Simulation summary

[LAK on r²SCAN geometries] amorphous In-Ga-Zn oxide (In:Ga:Zn = 2:1:3), Zn atom (bonded to 4 O at 1.90 to 2.08 Å) (the lower in coupling of 2 such), defect-free, quenched sample 1 (remark: such values missed their lab check; a learned potential made the glass; the sign means little, as η is near 1): C_Q(⁶⁷Zn) = 18.6 MHz
[r²SCAN+rVV10//rev-vdW-DF2] NH3* + O* → NH2* + OH* on CoSi2(110) (Co/Si termination) (remark: not checked against measurements): ΔE_rxn (species adsorbed separately) = 0.21 eV
[r²SCAN+rVV10] perovskite SrTiO3 with 1 Mg for Ti and 1 O vacancy in 8 formula units, lowest arrangement found, stress-free, space group P1, pseudocubic axes a ≤ b ≤ c (remark: not checked against measurements; its symmetry isn't settled; omits the quantum motion that keeps real SrTiO3 non-polar; includes local shifts around the defects): mean Ti polar displacement along the a axis = 0.020 Å, average polar shift of Ti in the b direction = 0.017 Å, average polar shift of Ti in the c direction = 0.001 Å
[PBEsol on HSE06 geometries] bixbyite indium(III) oxide, v_In–Mg_In center, charge 0, spin 1, on the In site with 6 O at a mean 2.18 Å and the In site with 6 O at a mean 2.19 Å, about C1 symmetry, nucleus: In with 5 O at 2.09 to 2.16 Å, 2.97 Å from the atom with the most spin: e²Qq/h of ¹¹⁵In = 310 MHz, Voronoi spin population of the atom = 0.003 electrons
[r²SCAN + a Boltzmann size-effect model] Cu2Cd Laves phase (space group P6_3/mmc, no. 194), (10-11) top surface, current in that plane and perpendicular to [-12-10], single crystal with fully diffuse surfaces (remark: not checked against measurements; its bulk resistivity comes from a calculation that missed its lab check): 295 K resistivity of a square nanowire, 5 nm × 5 nm cross-section = 29.3 uOhm cm, 295 K resistivity of a square nanowire, 10 nm × 10 nm cross-section = 18.5 uOhm cm, 295 K resistivity of a square nanowire, 20 nm × 20 nm cross-section = 13.0 uOhm cm
[rev-vdW-DF2] O2 adsorbed on IrAl(110) exposing both Al and Ir atoms (remark: some starts fell apart, so it may be short-lived): d(O_ads–Ir_surf), shortest = 2.19 Å, d(O_ads–Al_surf), shortest = 1.79 Å, d_O–O of the adsorbed species = 1.48 Å
[HSE06 (relaxed in HSE06)] Cl_i defect in amorphous In-Ga-Zn oxide, cation ratio In:Ga:Zn = 2:1:2, at a site where it rests at charge -1 as a chloride ion, with Cl bonded to Zn at 2.53 Å, In at 2.57 Å, Zn at 2.66 Å, Fermi level at the conduction band minimum, against ½Cl2 (remark: a learned potential made the glass; not checked against measurements; one site in one model): formation energy in charge state -1 = -0.42 eV
[rev-vdW-DF2] solid Al2(C12H18N2O2)(Me)4 (C12H18N2O2 has SMILES CC([O-])=CC(C)=NCCN=C(C)C=C(C)[O-]), molecular crystal, space group P-1, 1 formula unit per primitive cell: mass density = 1.216 g/cc, frequency of the lowest optical mode at the Γ point = 42 cm⁻¹
[DFT-r2SCAN] sinoite (disilicon dinitride oxide), Au_i center: Q_Bader(Au), q = +2 = 0.68 e, Q_Bader(Au), q = +1 = 0.42 e, Q_Bader(Au), q = 0 = -0.12 e, Q_Bader(Au), q = -1 = -0.75 e
[DFT-r2SCAN] amorphous indium-zinc oxide (1:3 In:Zn), O atom (neighbours In at 2.11 Å (which has 5 O), Zn at 2.12 Å (4 O), In at 2.17 Å (5 O), In at 2.20 Å (6 O); 2.89 Å from the defect) at an O vacancy (charge +1; the missing O was bonded to 2 In and 2 Zn; nearest metals In at 2.0 Å, Zn at 2.4 Å, In at 2.5 Å, Zn at 2.7 Å and Zn at 2.8 Å) (remark: not checked against measurements; a learned potential made the glass; it may ionize in a larger cell; this form is never the stable one in HSE06): ¹⁷O Fermi contact term = -64.0 MHz, oxygen-17 principal hyperfine parameter A of smallest magnitude = -54.0 MHz, principal value of A(¹⁷O) with the second-largest magnitude = -54.5 MHz, largest-magnitude principal value of the ¹⁷O hyperfine tensor = -83.6 MHz
[RPBE] Σ15 (5-12)[11-2] symmetric tilt grain boundary in bcc Fe (remark: the same calculation in r2SCAN missed its lab check): grain boundary energy = 1.581 J m⁻²
[HSE06-D3(BJ)//r²SCAN+rVV10] H/Ge(100)-(2×1) with H-Ge-Ge-H dimers, etch step (*Ge)2(*GeH)GeH + HF(g) + NH3(g) → (*Ge)2(*GeH)GeF + H2(g) + NH3(g) (HF replacing H, with NH3 as the proton's relay), 1.28 nm² cell (remark: its k-points omit Γ, so the gap may be too wide): calculated initial thin-slab band gap including surface states = 1.74 eV, slab valence band maximum (VBM) including surface states, relative to vacuum, before reaction = -5.11 eV, position of the slab's lowest empty level prior to reaction, with the vacuum level set to zero = -3.36 eV, calculated Eg of the thin slab at the TS, surface states included = 1.76 eV, calculated thin-slab band gap including surface states after the reaction step and removal of any gaseous product = 1.75 eV, highest occupied energy level of the slab relative to vacuum after the reaction step and removal of any gaseous product = -5.42 eV
[DFT-PBEsol] orthorhombic Pca2_1 Hf0.5Zr0.5O2 doped with Si on 6.25% of the cation sites, with uncompensated vacancies on 1.56% of the O sites, stress-free, one quasi-random Hf15Zr15Si2O63 cell, single domain, axis 1 the long one and 3 along the polarization as counted from fluorite (remark: not checked against measurements): d33,f (clamped film, along c) = -5.02 pm/V
[r²SCAN+rVV10] free-standing Hf0.5Zr0.5O2 slab (parent phase: polar orthorhombic Pca21, orientation: (011), cation layers: 8), polar axis c, Hf and Zr in alternate planes, with 3 HF taken up on each face per 37 Å² cell (remark: not checked against measurements): polar displacement at the film centre normalised to bulk, projected on the bulk polarisation direction = 68 %, magnitude of the in-plane relative cation–anion displacement in the middle of the slab = 0.203 Å, polar displacement of cations relative to anions at the film center, toward the positive surface = 0.074 Å
[DFT (LDA)] tetragonal (P42/nmc) ZrO2, clamped to the polar phase's (111) plane at -2% biaxial strain, in its own lowest orientation (remark: the same calculation in r2SCAN+rVV10 missed its lab check): mean static relative permittivity at constant strain = 39.1, static relative permittivity perpendicular to the film plane, strain held fixed, 4-fold axis inclined about 55° to the normal = 49.6, ε_min^S (static, smallest principal value) = 20.2, middle eigenvalue of the static dielectric tensor at fixed strain = 36.2, largest principal low-frequency dielectric constant, clamped (fixed strain) = 60.9
[PBE0-D3(BJ)//ωB97X-D3(BJ)] the gas-phase dissociative ionization e⁻ + GaMe3(OH2) → GaMe2(OH2) + CH3⁺ + 2 e⁻ (remark: not checked against measurements): thermodynamic threshold energy at 0 K = 13.19 eV
[harmonic transition-state theory on rev-vdW-DF2] AlClF2* → AlClF* + F* on Al/Co-terminated CoAl(110) (remark: this method missed its lab check on barriers): base-10 logarithm of the forward reaction rate constant in s⁻¹ at 200 °C = 4.8, base-10 logarithm of the forward reaction rate constant in s⁻¹ at 300 °C = 6.2, base-10 logarithm of the forward reaction rate constant in s⁻¹ at 400 °C = 7.2, lg(k_rev/s⁻¹) at 300 °C, site-normalised, unit coverages = 10.8, log₁₀ of the surface reaction probability per collision from the gas phase at 300 °C = 0.0
[PBE0-D3(BJ) on r²SCAN+rVV10 geometries] amorphous SiO2 structure of typical density obtained via bond-switching moves, reaction Si-O + H2O → Si-OH + H-O of one molecule with one Si-O bond, at one 1.62 Å bond picked for a low transition state, with the attacked Si bonded to 4 O, and the leaving O to 2 Si at an angle of 122° to the bond (remark: the glass is a bond-switching model): calculated band gap at Γ of the host cell before the molecule is added = 8.31 eV, calculated zone-centre energy gap of the cell before the neighbouring molecule reacts = 8.02 eV
[r²SCAN+rVV10] clean (110) face of GaAs, reaction AsH3(g) → AsH2* + H* (dissociative adsorption; AsH2 goes to the Ga atom and H to the As atom) at two top atoms that surface each other across a trough (bare Ga and bare As), 1.35 nm² cell: QTAIM (Bader) charge of the reacting Ga atom at the transition state = 0.72 e, QTAIM (Bader) charge of the reacting H atom at the transition state = 0.03 e
[RPBE + a wind-force scattering model] HfAl (space group Cmcm, no. 63), exchange of a host Al atom with a neighboring Al vacancy, 4.18 Å jump with fractional vector 1, 0.14, 0.5 (remark: the same calculation in r2SCAN missed its lab check; another atom leaves its site on the way; its sign is often wrong in transition metals): electron-wind coefficient K = Z*_wind ρ for current along the jump (negative for a push along the electron flow) = -46 uOhm cm
[rev-vdW-DF2] SiF4 on Ru(0001) bearing a (2×2) quarter layer of O at hcp sites, coverage 0.99 per nm², intact (remark: not checked against measurements): E_slab+ads − E_slab − E_ads,free = -0.28 eV
[rev-vdW-DF2] decomposition of adsorbed CHC to adsorbed CH and adsorbed atomic carbon on Al-terminated Al3Ta(110) (remark: this method missed its lab check; the saddle has no imaginary mode on a rigid slab): forward activation barrier from the adsorbed reactant = 1.14 eV
[rev-vdW-DF2] reaction Pt(CH3)2(cod)(g) + 1/2 Si2H6(g) → PtSi(s) + 5 C2H2(g) + 11/2 H2(g), cod: 1,5-cyclooctadiene (remark: this method missed its lab check, putting depositions too far uphill): electronic contribution to the reaction energy = 11.04 eV, ΔrG at 200 °C, pi = 1 bar for every gas = 3.51 eV, ΔrG at 300 °C, pi = 1 bar for every gas = 2.22 eV, ΔrG at 400 °C, pi = 1 bar for every gas = 0.91 eV
[rev-vdW-DF2] interstitial Ni inside the layer in free-standing monolayer 1T-SnS2 (remark: the same atoms are lower as another defect; a charge between them is left out, and may be lower; such values missed their lab check): E(+2/0) - E_VBM = 0.16 eV, E_CBM - E(+2/0) = 1.32 eV, position of the +2/0 defect transition level relative to E_vac = -6.79 eV